We ran r²SCAN on Mn2AuSe4 (space group C2/m) and found that its DOS at E_F with SOC is 0.29 per eV per atom.
We ran r²SCAN on Sr₃CaIr₈ (space group R3m) and found that its DOS at E_F with SOC is 0.95 per eV per atom.
When Ca5Au5Zn2 (space group C2/m) is calculated with r²SCAN, the DOS at E_F with SOC is 0.47 per eV per atom.
When In₃GaSn (space group P2₁/m) is calculated with r²SCAN, the DOS at E_F with SOC is 0.38 per eV per atom.